Calculated properties

RuPdZn2 (Pmm2) / PET-MAD-S 1.6 (machine-learned potential) / isotropic shear modulus μ (Hill approximation): 58.44 GPa / polycrystalline Young's modulus (Hill): 156.4 GPa / Poisson's ratio (Hill): 0.338 / aggregate compressional wave velocity V_P: 4.861 km s⁻¹ / S-wave velocity of the polycrystalline material: 2.404 km s⁻¹ / Debye characteristic temperature from elastic data: 334.2 K
ZnHgSeTe (Pmm2) / PET-MAD-S 1.6 (machine-learned potential) / isotropic shear modulus μ (Hill approximation): 17.55 GPa / polycrystalline Young's modulus (Hill): 46.89 GPa / Poisson's ratio (Hill): 0.336 / aggregate compressional wave velocity V_P: 3.232 km s⁻¹ / S-wave velocity of the polycrystalline material: 1.606 km s⁻¹ / Debye characteristic temperature from elastic data: 175.0 K
CaGa2Al2 (Imm2) / MACE-MPA-0 (machine-learned potential) / isotropic shear modulus μ (Hill approximation): 20.10 GPa / polycrystalline Young's modulus (Hill): 52.90 GPa
CoRhAsBi (P3m1) / PET-OMat-S (machine-learned potential) / isotropic shear modulus μ (Hill approximation): 31.38 GPa / polycrystalline Young's modulus (Hill): 86.71 GPa / C11: 150.6 GPa / C12: 104.6 GPa / C13: 106.5 GPa / C33: 162.2 GPa
CeZr3 (Pm-3m) / MACE-MPA-0 (machine-learned potential) / isotropic shear modulus μ (Hill approximation): 19.26 GPa / polycrystalline Young's modulus (Hill): 53.00 GPa / C11: 80.33 GPa / C12: 66.79 GPa / C44: 37.47 GPa / Poisson's ratio (Hill): 0.376
Ga2AlP3 (P3m1) / PBE / isotropic shear modulus μ (Hill approximation): 49.58 GPa / polycrystalline Young's modulus (Hill): 122.9 GPa / C11: 153.4 GPa / C12: 46.16 GPa / C13: 36.61 GPa
Mg3Co5O8 (P3m1) / rigid-ion Morse (force field) (remark: not the ground state) / isotropic shear modulus μ (Hill approximation): 32.07 GPa / polycrystalline Young's modulus (Hill): 88.17 GPa / C11: 170.4 GPa / C12: 110.2 GPa / C13: 97.56 GPa / C33: 127.1 GPa
Cu2CdZnO4 (P4/mmm) / SevenNet-l3i5 (machine-learned potential) / isotropic shear modulus μ (Hill approximation): 47.65 GPa / polycrystalline Young's modulus (Hill): 130.0 GPa / C11: 198.9 GPa / C12: 140.8 GPa / C13: 130.8 GPa / C33: 233.3 GPa